Simulation summary

1. dimerized Si(100) (2×1) carrying 3.4 F atoms/nm² on former H sites of an adlayer of one H per dimer atom, recoil ejection of F from the surface, kick along the outward normal to the F atom, which has 1 F-Si bond to the surface and is outermost, 1.18 nm² cell at 0 K: r2SCAN+rVV10 on r2SCAN geometries (remark: the same calculation in r2SCAN missed its lab check on differences between elements' cohesive energies) frozen-atom removal energy (to take neutral F far away with every atom frozen) 5.84 eV